At the r2SCAN+rVV10 level, [AlMe2Cl]2 adsorbed on α-cristobalite SiO2(101) with 4.9 single silanols per nm² (adsorbed without dissociation, 0.61/nm²) (remark: partly dissociated, with a bond stretched by over 18%) shows a shortest bond from adsorbate Al to surface O of 1.92 Å, a shortest hydrogen bond (O-H···Cl, from the surface's H to the acceptor) of 1.99 Å, a largest change in Al-Cl bond length on adsorption of 1.497 Å and a largest change in Al-C bond length on adsorption of 0.024 Å.

According to r2SCAN+rVV10, Al(OiPr)3 adsorbed on hydroxylated α-Al2O3(0001), with 15.3 bridging OH per nm² (adsorbed without dissociation, 0.73/nm²) has a shortest bond from adsorbate Al to surface O of 1.83 Å, a shortest hydrogen bond (O-H···O, from the surface's H to the acceptor) of 1.72 Å and a largest change in Al-O bond length on adsorption of 0.056 Å.

According to rev-vdW-DF2, AlMe2Cl adsorbed on Pt(111), with a quarter layer of O in fcc hollows (2×2) (adsorbed without dissociation, 0.94/nm²) (remark: at best metastable, as a reacted form is lower in r2SCAN+rVV10) has a shortest bond from adsorbate Al to surface O of 1.87 Å.

According to vdW-DF2, AlMe3 adsorbed on TiN(111), with a full layer of O in the places of the next N, and H on one O in three (adsorbed without dissociation, 1.08/nm²) (remark: an idealized termination) has a shortest bond from adsorbate Al to surface O of 2.01 Å.